Computed values

[r2SCAN] KLi6BiO6 (R-3m): static dielectric constant ε_0 = 9.5